Calculated properties

the gas-phase dissociation TiCp2Cl⁻ → TiCpCl + Cp⁻ by ωB97M-V//ωB97X-D3(BJ) (remark: not checked against measurements) => dissociation energy at 0 K 2.62 eV
the gas-phase dissociation Si(NMe2)2(OiPr)⁺ → Si(NMe2)2⁺ + OiPr by ωB97M-V//ωB97X-D3(BJ) (remark: not checked against measurements) => dissociation energy at 0 K 5.35 eV
F loss from TaF2(NH2)⁺ to give TaF(NH2)⁺ in the gas phase by ωB97M-V//ωB97X-D3(BJ) (remark: not checked against measurements; a ground state's spin is unsure) => dissociation energy at 0 K 6.65 eV
gas-phase dissociation TaF5(OH2)⁺ (rearranged) → TaF5⁺ + H2O by ωB97M-V//ωB97X-D3(BJ) (remark: not checked against measurements) => dissociation energy at 0 K 2.40 eV
gas-phase fragmentation of the PH2Cl⁻ anion to PHCl⁻ and atomic hydrogen by ωB97M-V//ωB97X-D3(BJ) (remark: not checked against measurements) => dissociation energy at 0 K 2.43 eV
the gas-phase dissociation POCl2⁻ → PCl2⁻ + O by ωB97M-V//ωB97X-D3(BJ) (remark: not checked against measurements) => dissociation energy at 0 K 6.88 eV
gas-phase dissociation GeCl2(PH3)⁻ (in loosely held pieces) → GeCl(PH3)⁻ (as loosely held pieces) + Cl by ωB97M-V//ωB97X-D3(BJ) (remark: not checked against measurements; a ground state's spin is unsure) => dissociation energy at 0 K 4.26 eV
gas-phase dissociation GeEt⁻ → Ge⁻ + C2H5 by ωB97M-V//ωB97X-D3(BJ) (remark: not checked against measurements) => dissociation energy at 0 K 2.03 eV
gas-phase dissociation SiCl3(OSiMe3)⁻ → SiCl2(OSiMe3) + Cl⁻ by ωB97M-V//ωB97X-D3(BJ) (remark: not checked against measurements) => dissociation energy at 0 K 1.65 eV
the gas-phase dissociation SnEt2⁺ → SnEt + C2H5⁺ by ωB97M-V//ωB97X-D3(BJ) (remark: not checked against measurements) => dissociation energy at 0 K 2.77 eV
gas-phase dissociation SnMe(SiH3)⁺ (rearranged) → SnMe + SiH3⁺ by ωB97M-V//ωB97X-D3(BJ) (remark: not checked against measurements) => dissociation energy at 0 K 3.14 eV
cleavage of free WHCl4⁺ into WCl4 and H with the charge retained on the H fragment by ωB97M-V//ωB97X-D3(BJ) (remark: not checked against measurements) => dissociation energy at 0 K 6.96 eV
the gas-phase dissociation Si(SiCl3)⁺ (rearranged) → Si⁺ + SiCl3 by ωB97M-V//ωB97X-D3(BJ) (remark: not checked against measurements) => dissociation energy at 0 K 3.46 eV
the gas-phase dissociation AlMe(NiPr2)⁺ → Al(NiPr2) + CH3⁺ by ωB97M-V//ωB97X-D3(BJ) (remark: not checked against measurements) => dissociation energy at 0 K 5.92 eV
Cl loss from CF3Cl⁺ to give CF3⁺ in the gas phase by ωB97M-V//ωB97X-D3(BJ) (remark: not checked against measurements) => dissociation energy at 0 K 0.42 eV
gas-phase dissociation Si(NH2)(OMe)⁺ → Si(NH2) + OCH3⁺ (rearranged) by ωB97M-V//ωB97X-D3(BJ) (remark: not checked against measurements) => dissociation energy at 0 K 3.41 eV
gas-phase fragmentation of the ReOF3⁻ anion to ReF3⁻ and atomic oxygen by ωB97M-V//ωB97X-D3(BJ) (remark: not checked against measurements) => dissociation energy at 0 K 7.13 eV
the gas-phase dissociation SnF2Br⁺ → SnFBr⁺ + F by ωB97M-V//ωB97X-D3(BJ) (remark: not checked against measurements) => dissociation energy at 0 K 3.63 eV
Br⁻ formation from gas-phase CuClBr⁻ by neutral loss of CuCl by ωB97M-V//ωB97X-D3(BJ) (remark: not checked against measurements; the double hybrid and the other functionals disagree) => dissociation energy at 0 K 2.96 eV
gas-phase dissociation BH(NEtMe)⁺ → BH⁺ + NEtMe by ωB97M-V//ωB97X-D3(BJ) (remark: not checked against measurements) => dissociation energy at 0 K 8.20 eV
the gas-phase dissociation BO⁺ → B + O⁺ by ωB97M-V//ωB97X-D3(BJ) (remark: not checked against measurements) => dissociation energy at 0 K 9.08 eV
gas-phase dissociation MoCpMe2⁻ → MoCpMe + CH3⁻ by ωB97M-V//ωB97X-D3(BJ) (remark: not checked against measurements; a ground state's spin is unsure) => dissociation energy at 0 K 3.18 eV
splitting of Ir(SiH3)(CO)4⁺ in vacuum into neutral Ir(CO)4 and the SiH3 cation by ωB97M-V//ωB97X-D3(BJ) (remark: not checked against measurements) => dissociation energy at 0 K 3.20 eV
gas-phase dissociation Et2S2⁻ → CH3CH2SS⁻ + C2H5, parent molecule: diethyl disulfide by ωB97M-V//ωB97X-D3(BJ) (remark: not checked against measurements) => dissociation energy at 0 K 0.92 eV
the gas-phase dissociation V(O)H2⁻ → V(O)H + H⁻ by ωB97M-V//ωB97X-D3(BJ) (remark: not checked against measurements) => dissociation energy at 0 K 3.65 eV
gas-phase dissociation ZnMe(NHMe)⁺ → ZnMe⁺ + NHMe by ωB97M-V//ωB97X-D3(BJ) (remark: not checked against measurements) => dissociation energy at 0 K 2.65 eV
gas-phase dissociation Ir(acac)3⁻ → Ir(acac)2⁻ + acac, acac: acetylacetonato by ωB97M-V//ωB97X-D3(BJ) (remark: not checked against measurements; the ion is at best metastable) => dissociation energy at 0 K 2.28 eV
gas-phase dissociation c-Si6H12⁻ → H11Si6⁻ (SMILES [SiH]1[SiH2][SiH2][SiH2][SiH2][SiH2]1) + H, parent molecule: cyclohexasilane by ωB97M-V//ωB97X-D3(BJ) (remark: not checked against measurements) => dissociation energy at 0 K 1.32 eV
F loss from MoF2⁺ to give MoF⁺ in the gas phase by ωB97M-V//ωB97X-D3(BJ) (remark: not checked against measurements) => dissociation energy at 0 K 4.45 eV
Cl⁻ formation from gas-phase PtCl2⁻ by neutral loss of PtCl by ωB97M-V//ωB97X-D3(BJ) (remark: not checked against measurements) => dissociation energy at 0 K 3.37 eV
HfH2Cl⁺ + H dissociation channel of the isolated, rearranged HfH3Cl⁺ ion by ωB97M-V//ωB97X-D3(BJ) (remark: not checked against measurements) => dissociation energy at 0 K 1.70 eV
gas-phase dissociation ZrCl3(OAc)⁺ → ZrCl3 + OAc⁺ (rearranged) by ωB97M-V//ωB97X-D3(BJ) (remark: not checked against measurements) => dissociation energy at 0 K 2.65 eV